Formula  Case  Theory  Remark  Result
6-layer stack of BN in Ab Bc Ca Bc Ca Bc stacking  stacking listed bottom to top, anions in uppercase  rev-vdW-DF2 with spin-orbit coupling  not checked against measurements  electrostatic potential offset of layer 2 relative to layer 1 (averaged over each layer's atoms, layers labelled from the bottom) 163.0 mV; electrostatic potential offset of layer 3 relative to layer 2 (averaged over each layer's atoms, layers labelled from the bottom) 137.3 mV; electrostatic potential offset of layer 4 relative to layer 3 (averaged over each layer's atoms, layers labelled from the bottom) -130.7 mV; electrostatic potential offset of layer 5 relative to layer 4 (averaged over each layer's atoms, layers labelled from the bottom) 128.8 mV; electrostatic potential offset of layer 6 relative to layer 5 (averaged over each layer's atoms, layers labelled from the bottom) -157.2 mV
5-layer stack of InSe in AbbA CaaC AbbA BccB CaaC stacking  stacking listed bottom to top, anions in uppercase  HSE06 on r2SCAN+rVV10 geometries  not checked against measurements  electrostatic potential offset of layer 2 relative to layer 1 (averaged over each layer's atoms, layers labelled from the bottom) 14.1 mV; electrostatic potential offset of layer 3 relative to layer 2 (averaged over each layer's atoms, layers labelled from the bottom) 1.3 mV; electrostatic potential offset of layer 4 relative to layer 3 (averaged over each layer's atoms, layers labelled from the bottom) -0.3 mV; electrostatic potential offset of layer 5 relative to layer 4 (averaged over each layer's atoms, layers labelled from the bottom) -13.4 mV
6-layer MoS₂ polytype stacked AbA CaC BcB CaC AbA BcB (anion sites in capitals, lettered from the bottom)  stacking listed bottom to top, anions in uppercase  rev-vdW-DF2 with spin-orbit coupling  not checked against measurements  electrostatic potential offset of layer 2 relative to layer 1 (averaged over each layer's atoms, layers labelled from the bottom) 71.5 mV; electrostatic potential offset of layer 3 relative to layer 2 (averaged over each layer's atoms, layers labelled from the bottom) 62.3 mV; electrostatic potential offset of layer 4 relative to layer 3 (averaged over each layer's atoms, layers labelled from the bottom) -62.2 mV; electrostatic potential offset of layer 5 relative to layer 4 (averaged over each layer's atoms, layers labelled from the bottom) -63.5 mV; electrostatic potential offset of layer 6 relative to layer 5 (averaged over each layer's atoms, layers labelled from the bottom) -71.5 mV
a 4-layer stack of GaSe in AbbA CaaC BccB CbbC stacking  sites lettered from the bottom, anions in capitals  rev-vdW-DF2 with spin-orbit coupling  not checked against measurements  electrostatic potential offset of layer 2 relative to layer 1 (averaged over each layer's atoms, layers labelled from the bottom) 36.8 mV; electrostatic potential offset of layer 3 relative to layer 2 (averaged over each layer's atoms, layers labelled from the bottom) 24.2 mV; electrostatic potential offset of layer 4 relative to layer 3 (averaged over each layer's atoms, layers labelled from the bottom) -12.9 mV
6-layer WSe₂ with AbA BcB CaC AbA CaC AbA stacking  stacking listed bottom to top, anions in uppercase  rev-vdW-DF2 with spin-orbit coupling  not checked against measurements  electrostatic potential offset of layer 2 relative to layer 1 (averaged over each layer's atoms, layers labelled from the bottom) -42.5 mV; electrostatic potential offset of layer 3 relative to layer 2 (averaged over each layer's atoms, layers labelled from the bottom) -52.9 mV; electrostatic potential offset of layer 4 relative to layer 3 (averaged over each layer's atoms, layers labelled from the bottom) -50.8 mV; electrostatic potential offset of layer 5 relative to layer 4 (averaged over each layer's atoms, layers labelled from the bottom) 49.3 mV; electrostatic potential offset of layer 6 relative to layer 5 (averaged over each layer's atoms, layers labelled from the bottom) -60.0 mV